crystal; space group; case; functional; result
Ge4Si3C; Cm; (010) surface, 3.8 Å film; PBEsol; electron affinity 4.5 eV
ScInN2; P4/mmm; (110) surface, 4.5 Å film; PBEsol; ionization potential 3.9 eV